Simulation summary

compound	case	method	remark	Hf 4f7/2 binding energy (referenced to the vacuum level of the adsorbate-free surface, calibrated to one measured line) [eV]
fluorinated m-HfO₂(001) with 7.6 bridging F/nm²	surface Hf atom (bonded to 4 O and 2 F, and to N of the adsorbate; 1.0 Å below the adsorbate-free surface's top heavy atom) beside intact adsorbed HNMe2, surface coverage 0.95 nm⁻²	PBEsol ΔSCF on r2SCAN+rVV10 geometries	its lab check passed, but had no case like this; one of several forms of this termination; the surface is metastable, as it has a lower form; its calibration, in a metal, may not carry over; less sure for a transition metal in a compound	22.14